Formula, Case, Theory, Remark, Stable charge state q for all Fermi levels in the 4H-SiC gap [e]
O dangling bond (backed by one Si) with added OH near the interface of SiO2 on the polar faces of 4H-SiC, "3.3 Å into the amorphous SiO2 from interface 1, the Si face, (0001), of 4H-SiC against SiO2", HSE06, one site in one model; shallow levels aren't counted; a lower structure may be missing, 0.00